Q: What does TASK give for N on C's site with added H near the interface of SiO2 on 4H-SiC(11-20) (interface 1, 2.4 Å inside the 4H-SiC) (remark: one site in one model; one charge is only metastable; the passivant doesn't stay bonded at the defect; the same calculation in HSE06 missed its lab check)?
A: The ε(+1/0) − E_VBM, 4H-SiC is -0.34 eV.